Simulation summary

1. SiF4 adsorbed on hydroxylated α-Al2O3(0001), with 15.3 bridging OH per nm², coverage 0.73 per nm², intact: r2SCAN+rVV10 (remark: a bond of the surface opens) deformation energy of the substrate 1.13 eV, deformation energy of the adsorbate 3.59 eV, E_int between the deformed adsorbate and surface -5.51 eV, ΔEc,nl on adsorption (nonlocal dispersion term) -0.28 eV, adsorption ΔZPE 0.03 eV, highest harmonic wavenumber of the adsorbate 926 cm⁻¹
2. (010)-oriented monoclinic HfO2 between two (001)-oriented TiN electrodes, N atom (bonded to 5 Ti at 2.06 to 2.15 Å and 1 Y at 2.87 Å; bonded to the added Y; in the electrode's outer plane) at Y on Hf's site (2.8 Å into the monoclinic HfO2(010) from the electrode's outer plane) in a stack: r2SCAN (remark: one small model of the interface; the stack has a lower, rebuilt form) topological (Bader) charge of N in the ground state -1.75 e
3. CaIn in Pm-3m, r2SCAN structure: HSE06 + Boltzmann transport with a constant relaxation time (remark: the same calculation in r2SCAN missed its lab check on Hall coefficients for a constant mean free path; the lattice has imaginary phonons at 295 K in one or more functionals; the mean Hall coefficient's sign depends on the scattering that is assumed) ordinary low-field Hall coefficient RH at 295 K (negative for electrons) -0.189 ×10⁻¹⁰ m³/C
4. W segregated to the coincidence interface between Mo(110) and Si-terminated 3C-SiC(111), ground-state solute site, one solute per 0.84 nm² of interface, lattice-matched at 6:5 surface cells with a 19.5° twist, SiC strained by 2.3% and 0.2%: r2SCAN (remark: an idealized interface, with no sites tried inside the SiC) r_min(W–Mo) measured from the solute 2.61 Å, Bader partial charge of the W impurity atom -0.15 e, Hirshfeld magnetic moment of the W solute 0.00 Bohr magnetons, Voronoi volume of the W solute 16.0 Å^3
5. reaction of adsorbed MoOCl4 with adsorbed B to give adsorbed MoOCl3 and adsorbed BCl on Mo(110) pre-covered with 23.2 B atoms per nm², slab cell with a surface area of 1.12 nm²: harmonic transition-state theory on optB88-vdW//rev-vdW-DF2 (remark: the same calculation in rev-vdW-DF2 missed its lab check on clean surfaces' barriers; the barrier may be too high, as the path starts above the reactants' lowest state; DFT didn't follow the whole path) log10 kb (s⁻¹ per site, unit coverages) at 300 °C -9.2
6. MoOCl4* on tetragonal MoSi2(110) (Mo/Si termination): RPBE//rev-vdW-DF2 (remark: the same calculation in rev-vdW-DF2 missed its lab check on binding energies) free energy of adsorption with harmonic vibrational contributions at 200 °C and 10 Pa -1.65 eV, free energy of adsorption with harmonic vibrational contributions at 300 °C and 10 Pa -1.37 eV, free energy of adsorption with harmonic vibrational contributions at 400 °C and 10 Pa -1.09 eV
7. gas-phase dissociation Si(OH)3(OMe) → Si(OH)3 + OCH3: r2SCAN-D4//ωB97X-D3(BJ) (remark: not checked against measurements) bond dissociation energy (BDE) at 0 K 4.94 eV
8. amorphous In-Ga mixed oxide with a molar In-to-Ga ratio of 3:1, In atom (bonded to 6 O; 3.90 Å from the defect) at interstitial H (charge -1; as H on metal; nearest metals Ga at 1.5 Å, Ga at 3.0 Å, In at 3.0 Å, Ga at 3.1 Å and Ga at 3.2 Å): LAK on r2SCAN geometries (remark: such values missed their lab check, which had only other elements; a learned potential made the glass; usually not the lowest form at this charge) ¹¹⁵In quadrupolar coupling constant C_Q 121 MHz
9. wurtzite Al0.67Sc0.33N with Ga on 8.33% of the cation sites, (0001) film at 0% biaxial strain, one quasi-random Al28Sc16Ga4N48 cell: r2SCAN+rVV10 effective number of nearest neighbors of N 3.8, mean bond length of nitrogen atoms 1.951 Å
10. Sc,Nb co-doped antipolar orthorhombic Pbca HfO2 with 12.5% Sc and 12.5% Nb on the cation sites, fully relaxed, single Hf24Sc4Nb4O64 SQS: HSE06 on r2SCAN+rVV10 geometries (remark: not checked against measurements) HOMO offset relative to the polar orthorhombic Pca2_1 phase, with levels aligned at the anions -0.10 eV, conduction band minimum relative to that of the polar Pca21 phase (aligned at the anions) -0.11 eV
11. the gas-phase reaction Sc(NEtMe)3 + NH3 → Sc(NH2)(NEtMe)2 + HNEtMe: ωB97M(2)//PBE0-D3(BJ) (remark: not checked against measurements) heat of reaction at 298 K (ΔH, negative if exothermic) 2.7 kJ/mol
12. antipolar Pbca ZrO2 (100) slab in vacuum (6 cation layers), (a, b, c) = (10.1, 5.3, 5.1) Å for indexing, bare slab in a (2 × 1) simulation cell: r2SCAN+rVV10 (remark: the same calculation in HSE06 missed its lab check; the k-mesh can miss a band edge) ionization energy from the bulk VBM averaged over both surfaces 8.22 eV